Q: What does ωB97M-V//ωB97X-D3(BJ) give for gas-phase bond cleavage in BClBr⁻ yielding BCl + Br⁻ (remark: not checked against measurements)?
A: The dissociation energy at 0 K is 0.86 eV.

Task: estimate the ωB97M-V//ωB97X-D3(BJ) result for loss of S⁻ from gaseous SiS⁻ leaving a neutral Si atom (remark: not checked against measurements).
Answer: dissociation energy at 0 K 4.68 eV

Q: What does ωB97M-V//ωB97X-D3(BJ) give for gas-phase bond cleavage in MoO$_{2}$FCl⁻ yielding MoO$_{2}$Cl + F⁻ (remark: not checked against measurements)?
A: The dissociation energy at 0 K is 4.64 eV.

Q: What does ωB97M-V//ωB97X-D3(BJ) give for gas-phase bond cleavage in MoO$_{2}$F⁻ yielding MoO$_{2}$ + F⁻ (remark: not checked against measurements)?
A: The dissociation energy at 0 K is 4.85 eV.

Task: estimate the ωB97M-V//ωB97X-D3(BJ) result for gas-phase bond cleavage in Si$_{2}$Cl$_{6}$⁻ yielding Si(SiCl$_{3}$)Cl$_{2}$ + Cl⁻ (remark: not checked against measurements).
Answer: dissociation energy at 0 K 2.27 eV

Q: What does ωB97M-V//ωB97X-D3(BJ) give for the breakup of the free negative ion IrFCl₃⁻ into IrCl₃⁻ and F fragments (remark: not checked against measurements; a ground state's spin is unsure)?
A: The dissociation energy at 0 K is 4.19 eV.

Task: estimate the ωB97M-V//ωB97X-D3(BJ) result for the gas-phase dissociation Ta(NEt)Br3⁺ → TaBr3 + NEt⁺ (rearranged) (remark: not checked against measurements; a ground state's spin is unsure).
Answer: dissociation energy at 0 K 3.93 eV

Task: estimate the ωB97M-V//ωB97X-D3(BJ) result for the reaction TeOF⁺(g) → TeF⁺(g) + O(g) (remark: not checked against measurements).
Answer: dissociation energy at 0 K 3.48 eV